β-Ga2O3 (space group C2/m), C on O's site next to Si on Ga's site, charge 0, at a 3-fold site of O and a 4-fold site of Ga, C1 symmetry, local vibrational mode: the highest of 4, shared by the defect's C and Si
functional: r²SCAN
fractional contribution of the defect's carbon atom to the kinetic energy of the mode: 0.76
fractional contribution of the defect's silicon atom to the kinetic energy of the mode: 0.22